Simulation summary

According to r²SCAN+rVV10, monoclinic Cu2Sn2O5 (copper tin oxide) (space group Pc) has a net moment of 0.0 μB/atom. At the PBEsol level, orthorhombic As1 B4 C4 Fe2 P1 Sr3 (space group Aea2) shows an energy of formation of -0.5 eV/atom. At the r2SCAN level, Ti8Tc3Ni5 (space group Pm-3m) shows a largest atomic moment of 0.62 μB, a magnetisation of 0.00 T, a size of the spin polarisation at Fermi level of 0.00 % and a lead of parallel spins over the best other order of -5 meV per magnetic atom. At the r2SCAN level, TaVS6 (space group P-1) shows a density of 4.64 g/cm³, an energy above competing phases of 68 meV/atom and a cohesive energy of 4.60 eV/atom.